Compound; Space group; Functional; Result
Ti4NbFe; C2/m; r²SCAN; "dNN(Ti–Fe) 2.46 Å; dNN(Nb–Fe) 2.77 Å"
SrCaCr2O8; I-4m2; r²SCAN; calculated direct gap Eg^dir 2.68 eV
La4PdSi3; Pmm2; r²SCAN; "modulus of elasticity in shear 25.6 GPa; Young's modulus E 67.7 GPa; Poisson's ratio ν 0.32; ρ_calc 5.92 g cm⁻³; bulk modulus 63.6 GPa; elastic anisotropy index Aᵁ 0.86"
iron(III) fluoride; C2/m; r²SCAN+U+rVV10; "Bader partial charge averaged over Fe sites 2.14 e; Bader partial charge averaged over F sites -0.71 e"